When olivine-structured Mg2SiO4 (100) covered by In (101) is calculated with r2SCAN+rVV10 (remark: this method failed a lab check: a work of adhesion's change between two substrates), the work of separation is 0.68 J/m², the work of adhesion (at most twice the metal's surface energy) is 0.68 J/m² and the contact angle is 71 degrees.
We ran r2SCAN+rVV10 on Os(0001) on ZnGa2O4(001) (spinel structure) (remark: this method failed a lab check: a work of adhesion's change between two substrates) and found that its work of separation is 1.37 J/m², its work of adhesion (at most twice the metal's surface energy) is 1.37 J/m² and its contact angle is 129 degrees.
We ran r2SCAN+rVV10 on BaSi2O5 (100) (Pnma) grown on InS (010) (Pnnm) and found that its work of separation is 0.24 J/m², its shortest distance across is 3.37 Å and its interface dipole is -0.41 eV.
We ran r2SCAN+rVV10 with HSE06 band edges on B-type pentoxide-structured Nb2O5 (110) covered by Cu3Au (111) and found that its electron barrier is 1.28 eV.
When an OsO2 contact on Si (100) is calculated with r2SCAN with HSE06 band edges (remark: this method failed its lab check), the electron barrier is 0.49 eV and the hole barrier is 0.62 eV.
When F-43m InAs(110) on Fm-3m TbN(100) is calculated with r2SCAN+rVV10 with HSE06 band edges (remark: 4f levels left out), the valence offset (film less substrate) is 0.09 eV and the conduction offset (film less substrate) is -0.35 eV.
We ran r2SCAN+rVV10 with HSE06 band edges on Aea2 Si2CN4(100) on Fd-3m ZnAl2S4(100) and found that its valence offset (film less substrate) is -0.21 eV and its conduction offset (film less substrate) is 2.15 eV.
We ran r²SCAN on a HfRh3 contact on InAlAs2 (110) and found that its interface energy is 0.46 J/m².
When the LaxY1−xScO3 (x = 0.5)/CaHfO3 interface on La0.5Y0.5ScO3(001) is calculated with a dielectric-dependent hybrid with spin–orbit coupling (remark: this method failed a lab check: barrier for electrons), the electron barrier from the first layer into the second is -0.028 eV.
We ran r2SCAN with HSE06 band edges on an Y3Zr gate on a-SiO2 (remark: a learned potential made the glass; doubtful) and found that its hole barrier is 5.954 eV.
We ran r2SCAN+rVV10 on Ni3C (01-12) (R-3c) grown on ScB2 (10-11) (P6/mmm) and found that its work of separation is 4.26 J/m², its shortest distance across is 1.97 Å and its contact potential is 0.74 eV.
When an AgMo gate on a-ZrO2 is calculated with r2SCAN with HSE06 band edges (remark: a learned potential made the glass; doubtful), the hole barrier is 3.912 eV.
We ran r2SCAN with hybrid band edges on a GaAs channel with an a-ScTaO4 dielectric (remark: a learned potential made the glass; this method failed its lab check) and found that its electron barrier is 1.449 eV and its hole barrier is 3.064 eV.
When C (111) (Fd-3m) grown on SnSe (010) (Cmcm) is calculated with r2SCAN+rVV10, the shortest distance across is 2.16 Å.
We ran r2SCAN+rVV10 on antifluorite-structured Na2O (111) covered by Ir (111) (remark: this method failed a lab check: a work of adhesion's change between two substrates) and found that its work of separation is 0.76 J/m², its work of adhesion (at most twice the metal's surface energy) is 0.76 J/m² and its contact angle is 138 degrees.
When CuInTe2 (110) (I-42d) grown on Te (10-10) (P3121) is calculated with r2SCAN+rVV10, the work of separation is 0.48 J/m², the shortest distance across is 2.63 Å and the interface dipole is 0.36 eV.
We ran r²SCAN on a Ta5Si3 contact on Si (111), with C segregated at the interface and found that its interface energy is 1.45 J/m².
We ran r2SCAN+rVV10 with HSE06 band edges on Sr-terminated orthorhombic perovskite-structured SrHfO3 (101) covered by Au (001) and found that its electron barrier is 3.14 eV.
We ran r2SCAN+rVV10 on Zr2Se (010) (Pnnm) grown on MoTe2 (001) (P21/m) and found that its work of separation is 1.54 J/m², its shortest distance across is 2.91 Å and its contact potential is -0.93 eV.
We ran HSE on Mg in place of Ge or Si at the interface of Si0.5Ge0.5 on Ge(001) (1.55×10¹⁴ per cm²) (remark: the alloy is an ordered stand-in) and found that its segregation energy (from the interior of Ge) is 0.03 eV, its segregation energy (from the interior of Si0.5Ge0.5) is -0.39 eV and its partition energy (inside Si0.5Ge0.5 less inside Ge) is 0.42 eV.
When Ti-site Y at the interface of TiSi2(010) (C54 structure) with silicon (001) (incorporated dose: 1.35x10^14 at/cm2) is calculated with r²SCAN (remark: the contact is strongly strained; an idealized interface; this method failed its lab check), the segregation energy (from the interior of C54-TiSi2) is -1.79 eV.
When Pnma IrSi(011) on Fm-3m SrO(100) is calculated with r2SCAN+rVV10 with HSE06 band edges (remark: this method failed a lab check: a barrier's change between two metals on one substrate), the electron barrier is 1.38 eV and the hole barrier is 3.39 eV.
We ran r2SCAN+rVV10 on ScAlN2 (110) (Pmc21) grown on Pd (110) (Fm-3m) (remark: this method missed its lab check) and found that its electronic permittivity of the film along the normal is 5.37.
We ran r2SCAN+rVV10 with HSE06 band edges on Pn-3m Cu2O(110) on Fm-3m CaSe(100) and found that its valence offset (film less substrate) is 0.27 eV and its conduction offset (film less substrate) is -0.63 eV.